{"formula": "4H-SiC", "case": "starting from P63mc structure 2", "xc": "B3LYP", "remark": "doubtful: it includes the strain energy of another functional's geometry", "relative energy vs. the R3m polymorph [meV per atom]": 0.27}
{"formula": "CrCo3", "sg": "Pmmm", "xc": "MEAM (force field)", "K0 [GPa]": 200}
{"formula": "zinc-blende BeS", "case": "under biaxial strain of +2% in the (001) plane", "xc": "LDA", "theoretical energy band gap [eV]": 3.60, "measured": "unstrained BeS (F-43m): band gap = 5.5 eV"}
{"formula": "distorted-rutile NbO2", "sg": "I4_1/a", "case": "+1% biaxial strain in (001), no Poisson relaxation", "xc": "r²SCAN", "lowest Γ-point phonon frequency excluding acoustic modes (imaginary reported as negative) [cm^-1]": 75.66}